According to r2SCAN, a (100) slab of Sc-Ag-Ga compound ScAgGa (Immm) (t_film = 4.5 Å) has a work function Φ of 4.15 eV.
At the HSE06 level, a (101) film of Sc5Cu4Al (about 13 Å thick ({510} on the underlying cubic axes)) shows a work function Φ of 3.61 eV.